Crystal & Case & Method & Remark & CBM depth below vacuum [eV] \\
\hline
PtS2 & sheet & PW91 & - & 4.7 \\
Ga$_3$Se$_2$S & 2D slab, under an in-plane biaxial strain of +1.5% & HSE06@PBE & - & 4.0 \\
ZrSnS$_4$ & 2D slab, under an in-plane biaxial strain of +1% & DFT (PBEsol) & - & 6.4 \\
Mo2SeS3 & sheet, +1.6% biaxial strain in its plane & HSE03 & doubtful & 4.0 \\
GaN & 2D slab & PBE0@PBE & - & 2.4 \\
ordered SnS$_{1.8}$Se$_{0.2}$ & 2D slab, under an in-plane biaxial strain of +1% & DFT (PBE) & doubtful & 5.1 \\
HfSnS$_2$Se$_2$ & 2D slab, under an in-plane biaxial strain of +6% & HSE06 hybrid DFT & - & 6.3 \\
ordered MoS$_{0.5}$Se$_{1.5}$ & 2D slab, ε$_{yy}$ = +2%, other strain components zero, y in-plane and ⊥ shortest lattice vector & DFT (PBEsol) & doubtful & 3.9 \\
ordered GaTe$_{0.5}$Se$_{0.5}$ & 2D slab, uniaxially strained by +4.5% along a shortest lattice vector, transverse dimensions unchanged & DFT (PBEsol) & doubtful & 4.7 \\
SnSb$_2$Te$_4$ & 2D slab, under an in-plane biaxial strain of -1.5% & DFT-LDA & - & 4.0 \\
CdSn$_3$O$_4$ & 2D slab & DFT (PBEsol) & doubtful & 3.7 \\
Sb$_3$GaSe$_4$Te$_2$ & 2D slab, under an in-plane biaxial strain of +3% & RPBE+D3 & doubtful & 4.2 \\
Sb$_2$Te$_3$ & 2D slab & r2SCAN+D3(BJ) & - & 4.1 \\
Sn2SSe3 & sheet & DFT (PBEsol) & doubtful & 5.2 \\
BiSb5Se9 & sheet & PBE0@PBE & - & 4.6 \\
TlGaSeTe & 2D slab & rSCAN & doubtful & 3.7 \\